compound & space group & system & method & remark & result \\
\hline
an O vacancy in amorphous In-Ga-Zn oxide (In:Ga:Zn = 4:1:1) & - & - & HISS & a learned potential made the glass; not checked against measurements; some of its traps are shallow in r2SCAN, and may ionise in a larger cell & standard deviation over samples of the transition level (+2/0, between each charge's most stable site) 0.22 eV \\
Mo(PhEt)2 adsorbed on Mo(321) & - & PhEt: ethylbenzene & r2SCAN+rVV10//rev-vdW-DF2 & the same calculation in rev-vdW-DF2 missed its lab check & adsorption energy (negative if bound) -6.38 eV; formation energy (against Mo(s), CH4(g) and H2(g)) 12.10 eV \\
2H-WS$_2$ & - & barium-for-tungsten substitution & HSE06 & not converged with the cell's size & zero phonon line (hole capture at charge -2) 1.17 eV \\
OH-terminated amorphous Al$_2$O$_3$ (7.2 OH nm⁻²) & - & tricarbonyl(trimethylenemethane)ruthenium adsorbed on a full inhibitor layer of acetylacetone (enol) (bound by Hacac + OH* → C5H7O2* + H2O; 3.6 per nm²), 1.11 nm² cell & ωB97M-V//r2SCAN+rVV10 & not checked against measurements; one patch of a glass that a learned potential made; the slab has a lower form & molecular adsorption energy (negative if bound) -0.65 eV \\
surface-bound NH$_3$ on silicon-terminated TaSi$_2$(10$\bar{1}$2) & - & - & r2SCAN+rVV10//rev-vdW-DF2 & the same calculation in rev-vdW-DF2 missed its lab check & adsorption energy (negative if bound) -0.98 eV \\
F on O's site in amorphous In-Ga oxide (In:Ga = 1:2) & - & at an O site originally bonded to Ga at 1.88 Å, Ga at 1.94 Å, Ga at 2.03 Å, Ga at 2.07 Å, Fermi level at the conduction band minimum, against ½F2 and ½O2 & HSE06 & a learned potential made the glass; not checked against measurements; one site in one model; includes a lasting rearrangement of the glass & formation energy (charge -1) 0.81 eV \\
tetragonal (P42/nmc) ZrO2 with Y on 3.12% of the cation sites, Ga on 3.12% of the cation sites and compensating vacancies on 1.56% of the O sites & - & stress-free, one quasi-random Zr30YGaO63 cell & PBEsol & the same calculation in r2SCAN+rVV10 missed its lab check & energy relative to the polar Pca21 phase -5.4 meV per formula unit \\
C & Fd-3m & interstitial Al, charge +2, 1 unpaired electron, no free-carrier scattering & HSE06 (partly with r2SCAN force constants) + T-matrix and Boltzmann transport & the same calculation in r2SCAN missed its lab check on dopants that give free carriers; leaves out scattering by the defect's spin or reorientation; from a small supercell, whose images affect the defect strongly & lattice thermal conductivity at 300 K (1e17 defects/cm³) 2590 W/(m K); lattice thermal conductivity at 300 K (1e18 defects/cm³) 2410 W/(m K); lattice thermal conductivity at 300 K (1e19 defects/cm³) 1580 W/(m K); lattice thermal conductivity at 300 K (1e20 defects/cm³) 662 W/(m K) \\
CH3C(CH2)C(CH2)(CH3)O adsorbed on Ru(0001) & - & - & rev-vdW-DF2 & - & net Bader charge on the adsorbate -0.86 e; work function change on adsorption (one adsorbate per 1.02 nm²) -0.74 eV; highest harmonic wavenumber of the adsorbate 3032 cm-1 \\
amorphous mixed oxide of indium, gallium and zinc in the atomic proportions 2:1:1 & - & O atom (bonded to 1 In, 1 Ga and 1 Zn; 3.11 Å from the defect) at interstitial H (charge -1; as H on metal; nearest metals In at 1.8 Å, In at 2.3 Å, Zn at 2.4 Å, Zn at 3.0 Å and Zn at 3.1 Å) & r2SCAN & not checked against measurements; a learned potential made the glass; usually not the lowest form at this charge; without the cell's charged background, about 0.2 eV higher per unit of positive charge; with the core hole its sign may differ & initial-state O 1s binding-energy shift (relative to its element's mean in the defect-free film) -0.49 eV; initial-state O 1s binding-energy shift (relative to the same atom without the defect) -0.11 eV \\
OSG network (SiCOH) of composition Si$_{32}$C$_{16}$O$_{48}$H$_{32}$ whose bridging units are 25% CH$_2$ & - & one He atom, at one cell's lowest site, centred 2.35 Å from the nearest atom of the undisturbed glass, closest contact He to H 2.42 Å, at rest & r2SCAN+rVV10 & the glass is a bond-switching model & Bader charge of He -0.01 e; largest displacement of an atom of the glass 0.08 Å; strain energy of the glass 0.00 eV \\
a-HfO$_2$-coated MoS$_2$ monolayer & - & Hf atom (bonded to 6 O at 2.02 to 2.46 Å; 2.1 Å from the defect's centre; 2.0 Å into the amorphous HfO2 from the interface) at an O dangling bond (backed by one Hf) (charge -1; 2.0 Å into the amorphous HfO2 from the interface) in a stack & PBEsol ΔSCF on HSE06+D3(BJ) geometries & atoms' shifts narrowly missed their lab check; one small model of the interface; the frozen core made Hf's shifts 21% too large in test molecules & core-level Hf 4f binding-energy shift (relative to the same atom without the defect) -0.18 eV; initial-state part of the Hf 4f shift (relative to the same atom without the defect) -0.15 eV; final-state (screening) part of the Hf 4f shift (relative to the same atom without the defect) -0.03 eV \\
aqueous cleavage of the Si-O bond of Si(C3H7)(OH)2-OSiH3 (a cluster model of a low-k film or a silane's monolayer) by water (helped by H3PO4) & - & 3 further explicit waters, etchant at 1 mol/L, an alternative to the lowest path found, direct path with no adduct & ωB97M-V/SMD//B3LYP-D4 & this method missed its lab check & Gibbs energy barrier at 25 °C (largest rise from the reactants or any minimum reached first) 100.8 kJ/mol \\
C migration toward the Al/Co-terminated (110) face of CoAl from just beneath it & - & 1.5 C atoms/nm², from its most stable site up to 2.15 Å deep to that on the surface & r2SCAN+rVV10 + harmonic transition-state theory on rescaled rev-vdW-DF2 geometries and vibrations & not checked against measurements; the slab may have a lower magnetic state & log10 of the rate constant in s⁻¹ (200 °C) 6.9; log10 of the rate constant in s⁻¹ (300 °C) 8.0; log10 of the rate constant in s⁻¹ (400 °C) 8.8 \\
diamond-cubic Ge & Fd$\bar{3}$m & silicon interstitial defect, neutral & PBEsol (partly with r2SCAN force constants) + T-matrix and Boltzmann transport & the same calculation in r2SCAN missed its lab check; from a small supercell, whose images affect the defect strongly; the host's gap nearly or wholly closes in this functional & threshold defect concentration (lowering the lattice thermal conductivity at 300 K by 10%) 7.9e+18 cm⁻³; threshold defect concentration (lowering the lattice thermal conductivity at 300 K by 50%) 1.4e+20 cm⁻³ \\
InGaZnO$_4$ (amorphous, bare surface) & - & Zr atom (in C9H17N2Zr; bonded to 2 N and 5 C, and to O of the surface) of reacted ZrCp(NMe2)3 (split into C9H17N2Zr (on O and Zn) and C2H6N (on Ga)), coverage 0.86 per nm² & r2SCAN on r2SCAN+rVV10 geometries & one small patch, and a learned potential made the glass; other products may be lower; less sure, as electrons probably drifted into a level that the hole pulls down & Bader charge of Zr (with the core hole, counting its charge) 2.23 e; adsorbate's gain of Bader electrons with the core hole (which overstates the charge transfer) 0.38 \\